First-principles data

| crystal | space group | system | method | remark | Zr-91 spin-dipolar hyperfine constant A_dip (A∥ = A_iso + 2A_dip) [MHz] |
|---|---|---|---|---|---|
| m-zirconium oxide | - | (F_O–F_O) defect complex, charge +1, spin 1/2, on the O site with 3 Zr at a mean 2.09 Å and the O site with 3 Zr at a mean 2.09 Å, about C1 symmetry, nucleus: Zr with 7 O at 2.05 to 2.25 Å, 3.34 Å from the atom with the most spin | DD-PBE0 on HSE06 geometries | hardly checked against measurements for such a metal; the orbital term is left out, and may be large; the isotropic part lacks core polarization | 0.96 |
| ordered Hf₀.₅Zr₀.₅O₂ | Pc | (La_Hf–W_Hf) defect complex, polar orthorhombic phase, Hf and Zr in alternate (001) planes, charge -2, spin 3/2, about C1 symmetry, nucleus: Zr with 7 O at 2.05 to 2.31 Å, 3.46 Å from the atom with the most spin | HSE | hardly checked against measurements for such a metal; the isotropic part lacks core polarization | -0.42 |